Task: estimate the r2SCAN+U result for CrPaTaO6 [C2/c].
Answer: effective mass m_n* for electrons 8° away from [101] 5.4 mₑ, m_e* along b 9.3 mₑ and effective mass m_n* for electrons 17° away from [10−1] 28 mₑ